Calculations on Ba₂CaAl₂Sb₄ (C2/m, No. 12) with r2SCAN+rVV10 yield a Ba 5p orbital occupancy per atom of 6.0, a centroid of the occupied Ba 5p PDOS (E_VBM = 0) of -14.06 eV, an Al 3p orbital occupancy per atom of 2.0, a Sb 5s orbital occupancy per atom of 1.6, a centroid of the occupied Sb 5s PDOS (E_VBM = 0) of -9.05 eV and a Sb 5p orbital occupancy per atom of 4.3.

With r2SCAN meta-GGA, we obtain for C14 MoFe₂ a volume of 13.0 Å3/atom.

Calculations on Ba2Ag4Zn3Ga (P-4m2) with r2SCAN meta-GGA yield a formation energy from the elements of -0.22 eV atom⁻¹.

Calculations on SrCuCrTe₃ (Cmcm, No. 63) with r2SCAN+rVV10 yield a formation energy from the elements of -0.82 eV atom⁻¹.

With r2SCAN meta-GGA, we obtain for Ba₅Ho₈Zn₄O₂₁ (I4/m, No. 87) (remark: 4f levels left out) a dE_g/dP of 0.4 meV/GPa, a calculated band-gap deformation potential dE_g/d ln V of -0.06 eV, a calculated direct band gap deformation potential ∂Eg,dir/∂ln V of -0.20 eV and a hydrostatic bulk modulus of 135 GPa.

Calculations on Ba2Sr2BiSbO (I4mm) with r2SCAN+rVV10 yield a closest Sr–O contact distance of 2.54 Å, a closest Ba–O contact distance of 2.87 Å, a closest Sr–Sb contact distance of 3.47 Å and a closest Sr–Bi contact distance of 3.52 Å.

Calculations on Na2Mn(SO4)2 (C2/c) with r2SCAN+U yield an average Bader volume of Na of 8.7 Å^3, an average Bader volume of Mn of 10.4 Å^3, an average Bader volume of S of 3.4 Å^3 and an average Bader volume of O of 15.5 Å^3.

Calculations on Sn(AsO₄)F (Pnma, No. 62) with r2SCAN meta-GGA yield a shear modulus μ of 32.9 GPa, a tensile modulus of 82.1 GPa, a ν of 0.25, a ρ of 4.72 g/cm^3, a hydrostatic bulk modulus of 38.4 GPa and an elastic anisotropy (universal index) of 4.3.

With r2SCAN meta-GGA, we obtain for Mg₃NiPt₁₂ (P4/mmm, No. 123) a volume of 14.9 Å3/atom.

With r2SCAN meta-GGA, we obtain for ScTiRuO6 (P-31c) an electron density-of-states effective mass of 8.3 m0, an effective density of states for electrons at T = 300 K of 6e+20 per cm³, a gap to the next-higher conduction band in the same spin channel of 0.00 eV, an effective mass of a hole (m*h) of 8.5 m0, a density of states effective mass of holes of 9.1 m0 and an effective density of states in the valence band at 300 K of 6.9e+20 per cm³.

Calculations on Sr₄CaYCu₄Co₂O₁₄ (C2/m, No. 12) with r2SCAN+U yield a calculated E_gap of 0.00 eV.

With r2SCAN meta-GGA, we obtain for YbPtZn (Pnma, No. 62) a volume of 19.1 Å3/atom.

Calculations on Y₂CuGa (Fm-3m, No. 225) with r2SCAN meta-GGA yield a L* of 74, an a* value of 4, a b* value of 0.00 and a CIELAB chroma of 4.

Calculations on La₂Au₇Al₃ (P2/m, No. 10) with r2SCAN meta-GGA yield a free-carrier plasma energy without interband screening of 4.67 eV, a smallest principal value of unscreened ħω_p of 4.27 eV, a lowest bulk plasmon energy of 11.13 eV, a plasmonic quality factor −ε1/ε2 at 633 nm of 0.54, a solar absorptance of an opaque sample of 35 % and a visible light transmission (VLT) through a 10 nm film of 36 %.

With r2SCAN+rVV10, we obtain for Sc2S3-type ytterbium sesquiselenide a closest Yb–Se contact distance of 2.80 Å.

With r2SCAN+U shifted to the HSE06 gap, we obtain for FeScF₆ (Fm-3m, No. 225) a n(0) of 1.46, a high-frequency relative permittivity of 2.14, a real part of the complex refractive index at 589 nm of 1.48, a V-number of 47, a direct-transition absorption onset at α = 1 × 10⁴ cm⁻¹ of 5.72 eV and a calculated blueshift of the absorption onset from the bandgap of 0.01 eV.

With r2SCAN meta-GGA, we obtain for Mg₂FePt₉ (P4/mmm, No. 123) a Bader partial charge averaged over Mg sites of 1.66 e, a Bader partial charge averaged over Fe sites of 1.05 e and a Bader partial charge averaged over Pt sites of -0.49 e.

Calculations on PrPtAl (Pnma, No. 62) with r2SCAN meta-GGA yield a D(EF) of 0.60 per eV per atom.

Calculations on SrRh₄Bi₁₂ (Im-3, No. 204) with r2SCAN+rVV10 yield an imaginary dielectric function ε2 (interband only) at 3 eV of 15 and an imaginary dielectric function ε2 (interband only) at 5 eV of 6.1.

With r2SCAN meta-GGA, we obtain for OsBeSi (I4mm, No. 107) a calculated Eg (direct) of 1.71 eV and a calculated band-gap energy (incl. SOC) of 0.66 eV.

Calculations on grossite (CA2) with HSE06 hybrid DFT yield a calculated Eg (direct) of 6.24 eV and a calculated band-gap energy (incl. SOC) of 6.18 eV.

Calculations on ZrPd9Sn2 (P4/mmm) with r2SCAN meta-GGA yield a free-carrier plasma energy without interband screening of 2.90 eV, a smallest principal value of unscreened ħω_p of 2.66 eV, a solar absorptance of an opaque sample of 39 %, a visible light transmission (VLT) through a 10 nm film of 13 %, a hyperbolic spectral bandwidth Δ(ħω) of 0.00 eV and an average interband contribution to Im(ε) in the 800–2500 nm range of 39.

Calculations on La₄GeBiTe₂ (P2/m, No. 10) with r2SCAN+rVV10 yield a density of states at the Fermi level with spin-orbit coupling of 0.31 per eV per atom.

Calculations on LuAlO3 (P63/mmc) with r2SCAN meta-GGA yield an electron density-of-states effective mass of 0.39 m0, an effective density of states for electrons at T = 300 K of 6.1e+18 per cm³, an energy separation between the two lowest conduction bands of 0.93 eV, an effective mass of a hole (m*h) of 1.3 m0, a density of states effective mass of holes of 2.1 m0 and an effective density of states in the valence band at 300 K of 7.4e+19 per cm³.